Calculated properties

Crystal  Space group  Method  Formation energy per atom [eV atom⁻¹]
In₂Ga₃N₃Bi₂  R3m  PET-MAD-S 1.6 (machine-learned potential)  -0.11